Calculated properties

cubic Rh [Fm-3m], cleavage fracture along a (111) sheet of B_i defects, 4.0 B atoms/nm² (1 per 4 primitive surface cells), charge-neutral supercell, cleaved between atomic layers 2.19 Å apart / RPBE on rescaled r2SCAN geometries (remark: not checked against measurements; may be of another magnetic state) / change in the rigid work of separation per B atom (from the pure crystal's) 0.27 eV / peak traction (in rigid separation, estimated at r2SCAN's peak opening) 30.1 GPa / relative change in the peak traction (from the pure crystal's, estimated at r2SCAN's peak opening) 1.2 %